First-principles data

rSCAN run on YLuW2N6 (space group C2/c) (remark: doubtful: it includes the strain energy of another functional's geometry) finished: mixing energy relative to YWN3 and LuWN3 in the C2/c structure = 10.85 meV/atom